DFT results

Fe₂Co (C2/m), start: PBEsol; G0W0@PBEsol; excited-electron lifetime at 2 eV from one-shot GW on top of PBEsol 3.5 fs; electron λ_inel (2 eV, G₀W₀ on PBEsol) 1.2 nm; τh at 2 eV (G₀W₀, PBEsol starting point) 5.3 fs; inelastic mean free path λh for holes at 2 eV from one-shot GW with a PBEsol starting point 0.8 nm; electron λ_inel (5 eV, G₀W₀ on PBEsol) 1.1 nm; majority-to-minority electron IMFP ratio λ↑/λ↓ at 2 eV from G₀W₀ with a PBEsol starting point 28.0
AgAuAs₂Te₂ (P2₁/c), temperature: 300; Boltzmann equation in PET-MAD, on a structure that the potential relaxed and DFT didn't; average lattice thermal conductivity at 300 K from the Boltzmann transport equation with a machine-learned potential 0.93 W m-1 K-1; κph at 300 K along the most thermally conductive direction, from the BTE using a machine learning potential (MLP) 1.27 W m-1 K-1; lowest directional lattice thermal conductivity at 300 K from the Boltzmann transport equation with a machine-learning interatomic potential 0.57 W m-1 K-1; anisotropy factor κ_lat(max)/κ_lat(min) at T = 300 K from the BTE with MLIP force constants 2.22; average isotopically pure lattice thermal conductivity at 300 K (BTE, machine-learning potential) 0.93 W m-1 K-1; mean relative phonon linewidth at 300 K (BTE, machine-learning potential) 2.15 %
YAgSe₂ (P3m1); r2SCAN meta-GGA; net spin moment 0.0 μB/atom
V₂Mn₅Co₂Ga₃ (I4̄m2); r2SCAN meta-GGA; formation energy from the elements -0.2 eV per atom
BePd₂S₃ (I4̄m2); HSE06 hybrid DFT; calculated Eg (direct) 1.24 eV
Pb₃Te₂Se (P3̄m1), temperature: 900, bands: hse06, carriers: electrons, doping: 19; AMSET without the carriers' screening of phonons (r²SCAN's bands fitted to HSE06's, with spin-orbit coupling); thermoelectric power from AMSET for 10¹⁹ electrons/cm³ at 900 K -203 uV/K; n-type PF_max at 900 K calculated with AMSET 20.1 μW/(cm K²); AMSET-calculated best-axis power factor (PF) at 900 K, maximized over electron concentration 20.7 μW/(cm K²); ratio of the maximum n-type power factor along the best axis to the worst-axis power factor at the same carrier concentration (AMSET, 900 K) 1.0; zT_max (n-type, 900 K, assumed κ_lat) 0.69
ScGaTi₄Nb₂O₁₆ (P2); r2SCAN meta-GGA; bulk modulus K 207 GPa
NaCuO₂ (C2/m); r²SCAN+U, harmonic; lowest q = 0 optical phonon wavenumber at the r2SCAN+U level (negative for an unstable mode) 163 cm-1; r2SCAN+U maximum zone-center phonon frequency without the nonanalytic correction 677 cm-1; lowest vibrational frequency among modes that double the unit cell (r2SCAN with Hubbard U, negative for an unstable mode) 63 cm-1; largest imaginary phonon frequency (r2SCAN+U, reported as negative, 0 if none) 0 cm-1; maximum phonon frequency ω_max calculated with r²SCAN+U 718 cm-1; centroid of the r2SCAN+U phonon DOS 344 cm-1